Calculated properties

Within r²SCAN ΔSCF, an O atom (of a hydroxyl; neighbours In at 2.12 Å (which has 5 O), In at 2.40 Å (5 O); H at 0.979 Å; 0.98 Å from the defect) at interstitial H (charge +1; as a hydroxyl; nearest metals In at 2.6 Å, In at 2.6 Å, In at 3.0 Å, Ga at 3.0 Å and Zn at 3.3 Å) in low-density a-InGaZnO4 model with ρ = 4.75 g·cm⁻³ (remark: a learned potential made the glass; without the cell's charged background, about 0.2 eV higher per unit of positive charge) is found to have an O 1s chemical shift in binding energy, referenced to the average of all O sites in the defect-free film of 1.38 eV.